{"formula": "VZrCSi", "sg": "P-3m1", "case": "lattice fixed to that of TiVCSi", "xc": "WC", "density of states N(E) averaged over approximately EF ± 0.2 eV [states/eV per atom]": 0.400}
{"formula": "NiPtCu8", "sg": "P4/m", "case": "+1.6% biaxial strain in the (001) plane", "xc": "DFT-PBEsol", "remark": "doubtful", "density of states N(E) averaged over approximately EF ± 0.2 eV [states/eV per atom]": 0.446}